crystal, symmetry, method, remark, magnetization M [μB per atom]
CaCu5-type Fe5Y, P6/mmm, r2SCAN meta-GGA, -, 2.02
Ra5V3O12F, P63/m, r2SCAN+rVV10, -, 0.00
Al24PtTi7, P4/mmm, r2SCAN meta-GGA, -, 0.00
IrBiBa2O6, R-3, r2SCAN meta-GGA, -, 0.00
Ni3B (trinickel boride), Pnma, DFT (PBEsol), -, 0.00
Ba3P2 (barium phosphide), I-42d, r2SCAN+rVV10, -, 0.00
galena (lead(II) sulfide), -, optB86b-vdW, -, 0.00
ZnNa2Ge3, Cm, r2SCAN+rVV10, -, 0.00
Rh3LuC, Pm-3m, r2SCAN+rVV10, -, 0.00
Hg4Mg4Si8P15N, P1, r2SCANh, -, 0.00
CoNiLiO4, Imma, r2SCAN meta-GGA, -, 0.00
C4H6O2N4, Cmcm, r2SCAN+rVV10, -, 0.00
Al2Ni5Fe, Cmmm, r2SCAN meta-GGA, -, 0.52
TmCuW2O8, P2/c, r2SCAN meta-GGA, 4f moments left out, 0.00
Sc2SbSe, Pnma, r2SCAN meta-GGA, -, 0.00
Cr47C48P, P-62m, DFT (PBEsol), -, 0.00
C4S2F12, P2_1/c, r2SCAN+rVV10, -, 0.00
GaFe, R-3m, r2SCAN meta-GGA, -, 1.18
InBeLa3S7, P6_3, r2SCAN meta-GGA, -, 0.00
CuMg2Ba, Cmcm, r2SCAN meta-GGA, -, 0.00
ZrMg, P4/mmm, r2SCAN meta-GGA, -, 0.00
ordered GeSe0.8S0.2, C2/m, r2SCAN meta-GGA, -, 0.00
Pr2HgSi2, P4/mbm, r2SCAN meta-GGA, 4f moments left out, 0.00
Cr, Im-3m, r2SCAN meta-GGA, -, 0.00
W23OsRh48, Pm, r2SCAN meta-GGA, -, 0.00
Cd2Mn5Si, I4/mmm, r2SCAN meta-GGA, the magnetic order is undecided, 0.34
Hf36CuSn18P17, P-3m1, r2SCAN meta-GGA, -, 0.00
CdMgGe2P4, I-4, HSE06 hybrid DFT, -, 0.00
InSb2Se3, C2/m, r2SCAN+rVV10, -, 0.00
Nb16ScBi15O64, P1, r2SCAN meta-GGA, -, 0.00
PtPb, P63/mmc, r2SCAN meta-GGA, -, 0.00
Pd12LaB6, Cmc2_1, r2SCAN meta-GGA, -, 0.00